Computed values

We ran PBEsol on HSE06 geometries on a Zn atom occupying a Si lattice site (Zn_Si) in zinc blende SiC (3C polytype, charge +1, spin 3/2, about Td symmetry, nucleus: Si with 4 C at 1.88 to 1.89 Å, 3.59 Å from the atom with the most spin, mean of 6 alike) (remark: the isotropic part lacks core polarization) and found that its isotropic ²⁹Si hyperfine coupling a is 0.58 MHz and its axial ²⁹Si hyperfine coupling b (A∥ = a + 2b) is -0.08 MHz.